diniobium nitride (Nb₂N) (P3̄1m, #162), Ga dissolved, chemical potentials bounded by the elemental phases or spontaneous vacancy formation, competing compounds not considered | optB86b-vdW on r2SCAN geometries (remark: not checked against measurements) | equilibrium interstitial diffusion activation energy Q in the Nb-rich limit, measured from its lowest-energy site: 3.68 eV | equilibrium interstitial diffusion activation energy Q in the N-rich limit, measured from its lowest-energy site: 5.26 eV
chlorine transfer from SiCl₂CH₃* to the Sc/Si-terminated ScSi(010) surface (c < a < b axis convention) to give SiClCH₃* and Cl* | harmonic transition-state theory on r2SCAN+rVV10//rev-vdW-DF2 (remark: the same calculation in rev-vdW-DF2 missed its lab check on barriers; no saddle was found on the path; a reactant or product has no intact minimum; further bonds break past the saddle) | log₁₀ of the forward rate constant kf (s⁻¹) at 200 °C: 12.9 | log₁₀ of the forward rate constant kf (s⁻¹) at 300 °C: 13.0 | log₁₀ of the forward rate constant kf (s⁻¹) at 400 °C: 13.1
In-Ga-Zn oxide (amorphous, 4:1:1 metal atomic ratio), O atom (bonded to 4 In; to 5 In without the defect; 3.26 Å from the defect) at an O vacancy (charge 0; the missing O was bonded to 3 In and 2 Zn; nearest metals In at 1.5 Å, In at 2.3 Å, In at 2.4 Å, Zn at 2.4 Å and Zn at 2.5 Å) | r²SCAN (remark: such values missed their lab check; a learned potential made the glass) | ¹⁷O quadrupole coupling C_Q (eQV_zz/h): -2.37 MHz | quadrupolar asymmetry parameter ηQ: 0.38
bare Pd(111) slab, C atom (bonded to O and 2 C, and to Pd of the surface; C-O 1.34 Å, C-C 1.43 to 1.49 Å, C-surface Pd 2.23 Å) of intact adsorbed acetylacetone (enol), coverage = 0.95/nm2 | RPBE ΔSCF on r2SCAN+rVV10 geometries (remark: not checked against measurements) | core-level C 1s binding-energy shift (relative to C bonded to O and 2 C in gaseous Hacac, 1.31, 1.38 and 1.49 Å from its heavy neighbours, after adding the adsorbate-free surface's work function): -1.82 eV
Ge-Ge bond of the germanium cluster model Ge(OH)₃-GeH₃ undergoing oxidation by H₂O₂ plus HCl in aqueous solution, 3 further explicit waters, etchant at 1 mol/L, its parts already together, a second alternative to the lowest path found, multistep oxidation | ωB97M-V/SMD//B3LYP-D4 (remark: this method missed its lab check; rough, as a constrained structure stands in for a saddle; probably too high, as this functional overestimates saddles with a long O-O bond; ωB97M-V's barriers for Ge and SiGe are far above those from measured etch rates) | Δ‡G at 25 °C (greatest increase from the reactants or any preceding local minimum): 131.7 kJ/mol
reaction Ir(C2H4)2(acac)* → Ir(CH3C(O)CC(CH3)O)(C2H4)2* + H* on Ir(211) precovered with 7.7 CO per nm², 1.82 nm² cell, acac: acetylacetonate | harmonic transition-state theory on rev-vdW-DF2 (remark: this method missed its lab check on clean surfaces' barriers; may be too fast, as any rise to the separated fragments isn't counted) | log₁₀ of the forward rate constant kf (s⁻¹) at 200 °C: 7.0 | log₁₀ of the forward rate constant kf (s⁻¹) at 300 °C: 8.0 | log₁₀ of the forward rate constant kf (s⁻¹) at 400 °C: 8.8 | log10 of the reactive uptake coefficient at 300 °C, excluding site blocking by the layer: -4.7
V_W in the near-interface region of amorphous Al₂O₃ on a WSe₂ monolayer, 3.2 Å deep in single-layer WSe₂ (interface 2), Se-coordinated site, CN = 6 | TASK (remark: one site in one model; a metastable level in HSE06; includes a wider rearrangement of the stack; the carrier is trapped on other atoms nearby; not converged with the cell's size; a broken-symmetry spin state; the same calculation in HSE06 missed its lab check) | Et − EV (-2/-3, ML WSe₂): 1.19 eV
amorphous In-Zn oxide (In:Zn = 1:5), Zn atom (bonded to 4 O; 3.78 Å from the defect) at an O vacancy with one H 2.6 Å away (charge +1; as H on metal; the missing O was bonded to 1 In and 3 Zn; the metals nearest to the vacant site are Zn at 2.4 Å, Zn at 2.6 Å, Zn at 2.7 Å, In at 2.9 Å and Zn at 3.1 Å) | HSE06 on r2SCAN geometries (remark: such values missed their lab check; a learned potential made the glass; includes a lasting rearrangement of the glass; the sign means little, as η is near 1) | ⁶⁷Zn quadrupole coupling C_Q (eQV_zz/h): -27.3 MHz
the gas-phase reaction CH2CCHNH2 → CH2CCNH + H2 | CCSD(T)//PBE0-D3(BJ) (remark: not checked against measurements) | ΔrH(298 K): 136.3 kJ/mol
Al₂O₃/GaN(0001) interface, Ga atom (bonded to 1 H at 1.64 Å and 3 N at 1.94 to 1.97 Å; bonded to the added H; 0.9 Å into the GaN from the interface at the Ga face (0001) of GaN) at an O vacancy with added 2 H (charge 0; 0.7 Å into the amorphous Al2O3 from the interface at the Ga face (0001) of GaN) in a stack | HSE06 ΔSCF (remark: atoms' shifts narrowly missed their lab check; one small model of the interface; the glass has partly ordered) | change in the same atom's Ga 2p binding energy on introducing the defect: 0.03 eV
bare Cu(100) slab, C atom (in C5O5W; bonded to O and W) of reacted W(CO)6 (split into C5O5W (on Cu) and CO (on Cu)), coverage = 0.99/nm2 | r2SCAN on r2SCAN+rVV10 geometries (remark: other products may be lower; a charge-transfer final state, so the main line may lie higher) | final-state Bader charge of C, including the core-hole charge: 0.23 e | Bader electrons gained by the adsorbate upon core-hole creation (overestimates the charge transfer): 0.85
the reaction AlCpCl* → AlCl* + (Cp)* on Al-terminated NiAl(100) | r2SCAN+rVV10//rev-vdW-DF2 (remark: the same calculation in rev-vdW-DF2 missed its lab check; an adsorbate's ring lies on the surface, and has nearly left its metal) | forward activation barrier from the adsorbed reactant: 1.26 eV